Simulation summary

cleavage of the Si–H bond in the Si(GeH3)3–H cluster model of SiGe by HF2⁻ in aqueous solution, 3 additional explicit water molecules, 1 M etchant, associative mechanism by LC-ωPBE-D3(BJ)/SMD//B3LYP-D4 (remark: this method missed its lab check) -> ΔG‡ at 25 °C (maximum rise in G from the reactants or any prior minimum) 97.1 kJ/mol, per-bond log10 TST rate (rate in s⁻¹) for 1 M etchant at T = 25 °C -4.2
the aqueous cleavage of the Si-O bond of SiF3-OSiF3 (a cluster model of SiO2) by acid hydrolysis with H3O⁺, 3 further explicit waters, etchant at 1 mol/L, associative path by LC-ωPBE-D3(BJ)/SMD//B3LYP-D4 (remark: this method missed its lab check; probably too high, as the hydronium must stay beside the bond) -> ΔG‡ at 25 °C (maximum rise in G from the reactants or any prior minimum) 68.7 kJ/mol, per-bond log10 TST rate (rate in s⁻¹) for 1 M etchant at T = 25 °C 0.8
the aqueous cleavage of the Ti-N bond of Ti(OH)3-NHTi(OH)3 (a cluster model of the oxidised surface of a nitride of Ti) by H2SO4, 3 further explicit waters, etchant at 1 mol/L, its parts already together, a second alternative to the lowest path found, a path on which the metal first binds the new group by ωB97M-V/SMD//B3LYP-D4 (remark: this method missed its lab check; the metal has fewer neighbors than in many solids, so may react far more easily than its film; the metal may hold too few waters; ωB97M-V's barriers on metals are below measured ones; forms with a further bridge, which can be much lower, were left out) -> ΔG‡ at 25 °C (maximum rise in G from the reactants or any prior minimum) 53.1 kJ/mol
cleavage of the Ti–O bond by aqueous Cl⁻ in the Ti(OH)3-OTi(OH)3 cluster model of TiO2, with 3 more explicit water molecules and 1 mol dm⁻³ etchant, entering group attaches to the metal first, not the most favourable route found by r2SCAN-D4/SMD//B3LYP-D4 (remark: this method missed its lab check; the metal has fewer neighbors than in many solids, so may react far more easily than its film; the metal may hold too few waters; ωB97M-V's barriers on metals are below measured ones; forms with a further bridge, which can be much lower, were left out) -> ΔG‡ at 25 °C (maximum rise in G from the reactants or any prior minimum) 62.4 kJ/mol
acid hydrolysis of the Si–C bond in Si(CH2SiH3)F2-CH2SiH3 (a cluster model of SiC or SiCO) by H3O⁺ in aqueous solution, microsolvated by 3 additional H2O, c(etchant) = 1 mol/L, direct path without an adduct by ωB97M-V/SMD//B3LYP-D4 (remark: this method missed its lab check; probably too high, as the hydronium must stay beside the bond) -> ΔG‡ at 25 °C (maximum rise in G from the reactants or any prior minimum) 191.6 kJ/mol, per-bond log10 TST rate (rate in s⁻¹) for 1 M etchant at T = 25 °C -20.8, decimal logarithm of the second-order Eyring rate coefficient per bond in dm³ mol⁻¹ s⁻¹ at 25 °C and infinite dilution -20.8
Ge-Si bond breaking by HF(aq) in SiGe modeled as a GeH(GeH3)2-SiH3 cluster, microsolvated by 3 additional H2O, c(etchant) = 1 mol/L, direct path without an adduct by r2SCAN-D4/SMD//B3LYP-D4 (remark: this method missed its lab check; ωB97M-V's barriers for Ge and SiGe are far above those from measured etch rates) -> ΔG‡ at 25 °C (maximum rise in G from the reactants or any prior minimum) 189.0 kJ/mol, per-bond log10 TST rate (rate in s⁻¹) for 1 M etchant at T = 25 °C -20.3
aqueous cleavage of the Si-O bond of Si(OH)2(O⁻)-OSiH3 (a cluster model of SiO2 in an alkali) by HF with H3O⁺, with 3 extra water molecules treated explicitly, 1 mol L⁻¹ preassembled etchant, via an associative pathway by PBE0-D3(BJ)/SMD//B3LYP-D4 (remark: this method missed its lab check) -> ΔG‡ at 25 °C (maximum rise in G from the reactants or any prior minimum) 38.4 kJ/mol, log₁₀(k_TST/s⁻¹) per bond (25 °C, [preassociated etchant] = 1 M) 6.1
aqueous oxidation of the Si-H bond of Si(SiH3)(PH2)(OH)-H (a cluster model of silicon with phosphorus) by peracetic acid, reactants plus 3 explicit H2O, etchant conc. 1 M, multistep oxidative route by r2SCAN-D4/SMD//B3LYP-D4 (remark: this method missed its lab check) -> ΔG‡ at 25 °C (maximum rise in G from the reactants or any prior minimum) 62.1 kJ/mol, per-bond log10 TST rate (rate in s⁻¹) for 1 M etchant at T = 25 °C 1.9
Si nitride Si-N bond cleavage by HF2⁻ (Si(NH2)F2-NHSiH3 cluster, aqueous phase), 3 additional explicit water molecules, 1 M etchant, associative mechanism by ωB97M-V/C-PCM//B3LYP-D4 (remark: this method missed its lab check; ωB97M-V's Si-N barriers are far below those from measured etch rates) -> ΔG‡ at 25 °C (maximum rise in G from the reactants or any prior minimum) 37.9 kJ/mol, per-bond log10 TST rate (rate in s⁻¹) for 1 M etchant at T = 25 °C 6.1
the aqueous cleavage of the Sn-O bond of Sn(OH)3-OGa(OH)2(H2O) (a cluster model of an oxide of In, Ga, Zn or Sn, such as IGZO or ITO) by oxalic acid, 3 further explicit waters, etchant at 1 mol/L, a path on which the metal first binds the new group by PBE0-D3(BJ)/SMD//B3LYP-D4 (remark: this method missed its lab check; the metal has fewer neighbors than in many solids, so may react far more easily than its film; the metal may hold too few waters; ωB97M-V's barriers on metals are below measured ones; forms with a further bridge, which can be much lower, were left out) -> ΔG‡ at 25 °C (maximum rise in G from the reactants or any prior minimum) 47.1 kJ/mol, per-bond log10 TST rate (rate in s⁻¹) for 1 M etchant at T = 25 °C 4.5
hydrolysis in liquid water of the Si–C linkage of a Si(OSiH3)2(OH)-CH3 cluster representing a low-dielectric-constant organosilicate, pure water, 3 explicit water molecules added, via the associative pathway by PBE0-D3(BJ)/SMD//B3LYP-D4 (remark: this method missed its lab check) -> ΔG‡ at 25 °C (maximum rise in G from the reactants or any prior minimum) 199.6 kJ/mol, log10 of the pseudo-first-order Eyring rate constant per bond in s⁻¹ at 25 °C in pure water -22.2
cleavage of the Ge–H bond in the SiGe cluster model GeH2(SiH3)-H by aqueous F⁻, microsolvated by 3 additional H2O, c(etchant) = 1 mol/L, direct path without an adduct by LC-ωPBE-D3(BJ)/SMD//B3LYP-D4 (remark: this method missed its lab check; ωB97M-V's barriers for Ge and SiGe are far above those from measured etch rates) -> ΔG‡ at 25 °C (maximum rise in G from the reactants or any prior minimum) 186.6 kJ/mol, per-bond log10 TST rate (rate in s⁻¹) for 1 M etchant at T = 25 °C -19.9
wet-etch step in which HF in water breaks the Si-H bond of Si(OH)2F-H, extra explicit waters: 3, etchant: 1 M, mechanism: associative, path: alternative to the lowest found by DLPNO-CCSD(T)/CBS//B3LYP-D4 plus ωB97M-V/SMD solvation (remark: this method missed its lab check) -> ΔG‡ at 25 °C (maximum rise in G from the reactants or any prior minimum) 79.6 kJ/mol
aqueous cleavage of the Al-O bond of Al(OH)2(H2O)-OAl(OH)2(H2O) (a cluster model of Al2O3) by oxalic acid, 3 additional explicit H₂O, etchant at 1 mol L⁻¹, path starting with binding of the new group at the metal center by PBE0-D3(BJ)/SMD//B3LYP-D4 (remark: this method missed its lab check; the metal has fewer neighbors than in many solids, so may react far more easily than its film; the metal may hold too few waters; ωB97M-V's barriers on metals are below measured ones; forms with a further bridge, which can be much lower, were left out) -> ΔG‡ at 25 °C (maximum rise in G from the reactants or any prior minimum) 73.5 kJ/mol, per-bond log10 TST rate (rate in s⁻¹) for 1 M etchant at T = 25 °C -0.1
cleavage of the Ge–O bond by H2O2 (O–O bond retained) in water for the Ge(OH)3-OGe(OH)3 cluster model of GeO2, 3 additional explicit water molecules, 1 M etchant, associative mechanism by ωB97M-V/SMD//B3LYP-D4 (remark: this method missed its lab check) -> ΔG‡ at 25 °C (maximum rise in G from the reactants or any prior minimum) 47.1 kJ/mol, per-bond log10 TST rate (rate in s⁻¹) for 1 M etchant at T = 25 °C 4.5, decimal logarithm of the second-order Eyring rate coefficient per bond in dm³ mol⁻¹ s⁻¹ at 25 °C and infinite dilution 4.5
the aqueous cleavage of the Si-O bond of Si(OH)3-OSi(OH)3 (a cluster model of SiO2) by F⁻, 1 further explicit water, etchant at 1 mol/L, associative path by ωB97M-V/C-PCM//B3LYP-D4 (remark: this method missed its lab check; with so few waters the separated reactants lie too high, so the etchant seems too reactive) -> ΔG‡ at 25 °C (maximum rise in G from the reactants or any prior minimum) 50.1 kJ/mol, per-bond log10 TST rate (rate in s⁻¹) for 1 M etchant at T = 25 °C 4.0
wet chemical oxidation of the Si-Si bond of SiHF2-SiH3 (Si cluster model) with aqueous H2O2, reactants plus 3 explicit H2O, etchant conc. 1 M, multistep oxidative route by PBE0-D3(BJ)/SMD//B3LYP-D4 (remark: this method missed its lab check) -> ΔG‡ at 25 °C (maximum rise in G from the reactants or any prior minimum) 47.9 kJ/mol, per-bond log10 TST rate (rate in s⁻¹) for 1 M etchant at T = 25 °C 4.4
water attack on cluster-modeled SiGe (Si(GeH3)2(OH)-GeH3) with Si-Ge bond rupture in aqueous solution, pure water, 3 explicit water molecules added, via the associative pathway by LC-ωPBE-D3(BJ)/SMD//B3LYP-D4 (remark: this method missed its lab check; a lower path may exist; ωB97M-V's barriers for Ge and SiGe are far above those from measured etch rates) -> ΔG‡ at 25 °C (maximum rise in G from the reactants or any prior minimum) 100.5 kJ/mol, log10 of the pseudo-first-order Eyring rate constant per bond in s⁻¹ at 25 °C in pure water -4.8
aqueous acid attack by H3O⁺ on cluster-modeled low-k organosilicate (Si(CH3)2F-OSiH3) with hydrolytic Si-O bond rupture, 3 additional explicit water molecules, 1 M etchant, associative mechanism by PBE0-D3(BJ)/SMD//B3LYP-D4 (remark: this method missed its lab check; probably too high, as the hydronium must stay beside the bond) -> ΔG‡ at 25 °C (maximum rise in G from the reactants or any prior minimum) 99.4 kJ/mol, per-bond log10 TST rate (rate in s⁻¹) for 1 M etchant at T = 25 °C -4.6
Ge-Si bond breaking by HF2⁻(aq) in SiGe modeled as a Ge(GeH3)(SiH3)(OH)-SiH3 cluster, microsolvated by 3 additional H2O, c(etchant) = 1 mol/L, direct path without an adduct by PBE0-D3(BJ)/SMD//B3LYP-D4 (remark: this method missed its lab check; rough, as its top isn't a saddle; ωB97M-V's barriers for Ge and SiGe are far above those from measured etch rates) -> ΔG‡ at 25 °C (maximum rise in G from the reactants or any prior minimum) 149.3 kJ/mol, per-bond log10 TST rate (rate in s⁻¹) for 1 M etchant at T = 25 °C -13.4
aqueous cleavage of the Si-O bond of Si(OCH3)2(CH=CH2)-OCH3 by acid hydrolysis with H3O⁺, 3 additional explicit water molecules, 1 M etchant, associative mechanism by PBE0-D3(BJ)/SMD//B3LYP-D4 (remark: this method missed its lab check; probably too high, as the hydronium must stay beside the bond) -> ΔG‡ at 25 °C (maximum rise in G from the reactants or any prior minimum) 82.8 kJ/mol, per-bond log10 TST rate (rate in s⁻¹) for 1 M etchant at T = 25 °C -1.7
hydrolytic Si–N scission mediated by aqueous H3PO4 in a Si(NH2)(OH)2-NH2 cluster representing silicon nitride, 3 additional explicit water molecules, 1 M etchant, associative mechanism by ωB97M-V/SMD//B3LYP-D4 (remark: this method missed its lab check; ωB97M-V's Si-N barriers are far below those from measured etch rates) -> ΔG‡ at 25 °C (maximum rise in G from the reactants or any prior minimum) 30.5 kJ/mol, per-bond log10 TST rate (rate in s⁻¹) for 1 M etchant at T = 25 °C 7.5
reaction of the silicon oxynitride model cluster Si(NHSiH3)(OSiH3)(OH)-NHSiH3 with aqueous HF2⁻ to break the Si–N bond, 3 additional explicit water molecules, 1 M etchant, associative mechanism by r2SCAN-D4/SMD//B3LYP-D4 (remark: this method missed its lab check; ωB97M-V's Si-N barriers are far below those from measured etch rates) -> ΔG‡ at 25 °C (maximum rise in G from the reactants or any prior minimum) 42.0 kJ/mol, per-bond log10 TST rate (rate in s⁻¹) for 1 M etchant at T = 25 °C 5.4
oxidation of the Ge–Si bond in the SiGe cluster model GeH(SiH3)2-SiH3 by H2O2 in aqueous solution, one-step oxidation, [etchant] = 1 M, 3 extra explicit H2O by r2SCAN-D4/SMD//B3LYP-D4 (remark: this method missed its lab check; ωB97M-V's barriers for Ge and SiGe are far above those from measured etch rates) -> ΔG‡ at 25 °C (maximum rise in G from the reactants or any prior minimum) 88.2 kJ/mol, per-bond log10 TST rate (rate in s⁻¹) for 1 M etchant at T = 25 °C -2.7